Simulation summary

| Compound | Space group | Theory | Stiffness coefficient c44 [GPa] | Stiffness coefficient c55 [GPa] | Stiffness coefficient c66 [GPa] | Stiffness coefficient c14 [GPa] | Stiffness coefficient c15 [GPa] | Stiffness coefficient c16 [GPa] |
|---|---|---|---|---|---|---|---|---|
| C7H5Cl2FN2O3 | P-1 | r2SCAN+rVV10 | 9.8 | 6.7 | 7.4 | -4.9 | 3.1 | -3.2 |